According to HSE06 hybrid DFT, NiAgSn$_2$ intermetallic [#11] (-4.5% [010] uniaxial strain, lateral dimensions fixed) has a theoretical band gap E$_g$ of 0.0 eV.
According to HSE06 hybrid DFT, BeCu$_2$ZrS$_4$ (beryllium copper zirconium sulfide) [#121] has a theoretical band gap E$_g$ of 2.3 eV.
According to r2SCAN meta-GGA, AlIn$_2$NSb$_2$ [#22] has a theoretical band gap E$_g$ of 0.0 eV.
According to r2SCAN meta-GGA, Fe2CrMn [Fm-3m] (remark: doubtful) has a theoretical band gap E$_g$ of 0.0 eV.
According to PBEsol0, CaBi$_2$S$_4$ (calcium bismuth sulfide) [#97] has a theoretical band gap E$_g$ of 1.5 eV.
At the HSE06 hybrid DFT level, tetragonal diplatinum silicide (uniaxially strained by +1% along [110]) shows a theoretical band gap E$_g$ of 0.0 eV.
According to DFT-LDA, PbZrO3 [R-3] (+1.5% uniaxial strain along [0001]) has a theoretical band gap E$_g$ of 2.9 eV.
According to r2SCAN meta-GGA, Hg$_2$Pb$_4$SeTe$_5$ [#8] has a theoretical band gap E$_g$ of 0.8 eV.